First-principles data

Ta14MoW in Cmmm, No. 65 was studied in MS1, where its D(E) averaged from about 0.4 eV below to about 0.4 eV above E_F equals 1.205 states/eV per atom. Within GGA-PBEsol, digallium pentatelluride in I4/m, No. 87 is found to have a formation energy per atom of -0.22 eV atom⁻¹. Within r²SCAN-L, Y2ScC in C2/c is found to have a D(E) averaged from about 0.4 eV below to about 0.4 eV above E_F of 1.067 states/eV per atom. A (11-20) slab of calcium stannate in R-3, No. 148 (8.3-Å-thick slab) was studied in r²SCAN+rVV10, where its specific surface energy equals 1.50 J m-2. Within HSE, a (110) slab of MoPt5Cu4 in P4/mmm, No. 123 (7.8-Å-thick slab) is found to have a D(E) averaged from about 0.2 eV below to about 0.2 eV above E_F of 0.400 states/eV per atom. ZrPtZn in P-62m, No. 189 was studied in GGA-PBEsol, where its atomic volume equals 17.0 Å³/atom. Within GGA-PBEsol, a (100) slab of TaNb7 in I4/mmm, No. 139 (9.2-Å-thick slab) is found to have a work function φ of 4.63 eV. A neutral H(i) center in Pt9NiSi5 in I-4m2, No. 119 (30-site supercell, all Δμ = 0 relative to the elemental phases) was studied in vdW-DF2 (remark: doubtful: it includes the strain energy of another functional's geometry), where its defect formation energy equals 2.08 eV. The (001) surface of Sc5SnBi4 in I4/m (8.9 Å film) was studied in HISS, where its work function φ equals 4.70 eV. Within r²SCAN50, a neutral O vacancy in K5CoSeO2 in P4/mmm (36-atom cell) is found to have a cell spin magnetic moment of 8 μB and a largest local magnetic moment (spin contribution) of 2.425 μB. Within r²SCAN, Nb4MnFe5Al2 in Amm2, No. 38 is found to have a magnetic moment per atom of 0.77 μ_B/atom. Within PET-OMat-S (machine-learned potential), a (101) slab of NbNi2Zn3 in P4/mmm, No. 123 (10.9-Å-thick slab) is found to have a specific surface energy of 1.80 J m-2. Within GGA-PBEsol, I substituting for Se (site 1 of 3) in CdHg3Se4 in Pmn21 (1 in 16) is found to have a ΔE_sub of 0.09 eV. Within HSE, K5CuBi2 in R-3m, No. 166 is found to have a formation energy per atom of -0.38 eV atom⁻¹. Within LDA, KAgF6 in R-3m is found to have an atomic volume of 13.1 Å³/atom. Within HISS, the (100) surface of CaMgIn in P4/nmm (8.9 Å film) is found to have a D(E) averaged from about 0.2 eV below to about 0.2 eV above E_F of 0.395 states/eV per atom.